Calculated properties

In-Ga-O in the amorphous phase (In:Ga at. ratio 3:1), In atom (bonded to 5 O; 3.00 Å from the defect) at an O vacancy holding one H (charge -1; as H on metal; the missing O was bonded to 1 In and 2 Ga; nearest metals Ga at 1.7 Å, Ga at 1.9 Å, In at 2.0 Å, In at 3.2 Å and Ga at 3.2 Å) by r²SCAN (remark: such values missed their lab check, which had only other elements; a learned potential made the glass; it may ionize in a larger cell; metals trap two of the electrons, and in HSE06 such forms are almost never as stable as charge +1) → ¹¹⁵In quadrupolar coupling constant C_Q -177 MHz, asymmetry parameter η of the electric field gradient tensor 0.88
a-InGaZnO4 (cooling rate 270 K/ps), In atom (bonded to 5 O at 2.02 to 2.24 Å), undefected host, quenched structure no. 2 by r2SCAN with semicore states (remark: such values missed their lab check, which had only other elements; a learned potential made the glass) → ¹¹⁵In quadrupolar coupling constant C_Q 140 MHz
In-Zn-O in the amorphous phase (In:Zn at. ratio 1:1), In atom (bonded to 5 O; 2.73 Å from the defect) at an O vacancy (charge 0; the missing O was bonded to 3 In and 1 Zn; nearest metals Zn at 1.9 Å, In at 2.1 Å, In at 2.2 Å, In at 2.7 Å and Zn at 3.3 Å) by LAK on r2SCAN geometries (remark: such values missed their lab check, which had only other elements; a learned potential made the glass; the structure isn't a minimum in HSE06; it may ionize in a larger cell) → ¹¹⁵In quadrupolar coupling constant C_Q -266 MHz
non-crystalline In–Ga–Zn oxide with [In]:[Ga]:[Zn] = 5:1:6, In atom (bonded to 5 O; 3.29 Å from the defect) at an O vacancy holding one H (charge +1; as H on metal; the missing O was bonded to 3 In; nearest metals In at 2.1 Å, In at 2.3 Å, In at 2.6 Å, In at 2.9 Å and In at 3.3 Å) by r²SCAN (remark: such values missed their lab check, which had only other elements; a learned potential made the glass) → ¹¹⁵In quadrupolar coupling constant C_Q -124 MHz, asymmetry parameter η of the electric field gradient tensor 0.78
non-crystalline In–Ga–Zn oxide with [In]:[Ga]:[Zn] = 2:1:3, In atom (bonded to 5 O at 2.11 to 2.21 Å), undefected host, quenched structure no. 2 by HSE06 on r2SCAN geometries (remark: such values missed their lab check, which had only other elements; a learned potential made the glass) → ¹¹⁵In quadrupolar coupling constant C_Q -119 MHz
amorphous form of In2O3, In atom (bonded to 5 O at 2.06 to 2.31 Å), undefected host, quenched structure no. 4 by HSE06 on r2SCAN geometries (remark: such values missed their lab check, which had only other elements; a learned potential made the glass) → ¹¹⁵In quadrupolar coupling constant C_Q -186 MHz
In-Ga-O in the amorphous phase (In:Ga at. ratio 1:1), In atom (bonded to 5 O; to 6 O without the defect; 2.49 Å from the defect) at an O vacancy (charge +2; the missing O was bonded to 3 In and 1 Ga; nearest metals In at 2.2 Å, Ga at 2.3 Å, In at 2.5 Å, In at 2.6 Å and Ga at 3.8 Å) by r²SCAN (remark: such values missed their lab check, which had only other elements; a learned potential made the glass) → ¹¹⁵In quadrupolar coupling constant C_Q 331 MHz, asymmetry parameter η of the electric field gradient tensor 0.18
amorphous In-Ga-Zn oxide (In:Ga:Zn = 4:2:3), In atom (neighbours O at 2.16, 2.17, 2.20, 2.25 and 2.26 Å; H at 1.86 Å; nearest metal In at 3.16 Å; 1.86 Å from the defect) at interstitial H (charge -1; as H on metal; nearest metals In at 1.9 Å, In at 2.1 Å, In at 3.0 Å, Zn at 3.3 Å and Ga at 3.6 Å) by HSE06 on r2SCAN geometries (remark: such values missed their lab check, which had only other elements; a learned potential made the glass; usually not the lowest form at this charge; the sign means little, as η is near 1) → ¹¹⁵In quadrupolar coupling constant C_Q 92 MHz, asymmetry parameter η of the electric field gradient tensor 0.96
non-crystalline In–Ga–Zn oxide with [In]:[Ga]:[Zn] = 10:1:1, In atom (bonded to 6 O; 3.61 Å from the defect) at an O vacancy holding one H (charge -1; as H on metal; the missing O was bonded to 4 In; nearest metals In at 2.2 Å, In at 2.2 Å, In at 2.2 Å, In at 2.3 Å and In at 3.6 Å) by HSE06 on r2SCAN geometries (remark: such values missed their lab check, which had only other elements; a learned potential made the glass; it may ionize in a larger cell; metals trap two of the electrons, and in HSE06 such forms are almost never as stable as charge +1; the sign means little, as η is near 1) → ¹¹⁵In quadrupolar coupling constant C_Q 124 MHz
In-Zn-O in the amorphous phase (In:Zn at. ratio 5:1), In atom (bonded to 6 O; 3.92 Å from the defect) at interstitial H (charge -1; as H on metal; nearest metals In at 1.9 Å, In at 2.3 Å, Zn at 2.6 Å, Zn at 2.9 Å and In at 3.2 Å) by LAK on r2SCAN geometries (remark: such values missed their lab check, which had only other elements; a learned potential made the glass; usually not the lowest form at this charge) → ¹¹⁵In quadrupolar coupling constant C_Q -267 MHz
non-crystalline In–Ga–Zn oxide with [In]:[Ga]:[Zn] = 3:1:1, In atom (bonded to 6 O; 3.68 Å from the defect) at interstitial H (charge -1; as a hydroxyl; nearest metals In at 2.5 Å, In at 2.6 Å, In at 2.7 Å, Zn at 2.8 Å and In at 2.8 Å) by HSE06 on r2SCAN geometries (remark: such values missed their lab check, which had only other elements; a learned potential made the glass; metals trap two of the electrons, and in HSE06 such forms are almost never as stable as charge +1; includes a lasting rearrangement of the glass) → ¹¹⁵In quadrupolar coupling constant C_Q 100 MHz
non-crystalline In–Ga–Zn oxide with [In]:[Ga]:[Zn] = 2:1:1, In atom (neighbours O at 2.04, 2.07, 2.07 and 2.12 Å; nearest metal Zn at 3.23 Å; 2.21 Å from the defect) at an O vacancy (charge +2; the missing O was bonded to 3 In and 1 Zn; nearest metals In at 2.2 Å, In at 2.6 Å, Zn at 2.7 Å, In at 2.7 Å and In at 3.3 Å) by LAK on r2SCAN geometries (remark: such values missed their lab check, which had only other elements; a learned potential made the glass; includes a lasting rearrangement of the glass) → ¹¹⁵In quadrupolar coupling constant C_Q 294 MHz, asymmetry parameter η of the electric field gradient tensor 0.26
non-crystalline In–Ga–Zn oxide with [In]:[Ga]:[Zn] = 1:2:1, In atom (bonded to 7 O at 2.08 to 2.60 Å), undefected host, quenched structure no. 2 by LAK on r2SCAN geometries (remark: such values missed their lab check, which had only other elements; a learned potential made the glass) → ¹¹⁵In quadrupolar coupling constant C_Q 174 MHz
amorphous In-Ga-Zn oxide (In:Ga:Zn = 3:1:2), In atom (bonded to 6 O at 2.08 to 2.37 Å), defect-free, quenched sample 2 by r²SCAN (remark: such values missed their lab check, which had only other elements; a learned potential made the glass) → ¹¹⁵In quadrupolar coupling constant C_Q 177 MHz, asymmetry parameter η of the electric field gradient tensor 0.33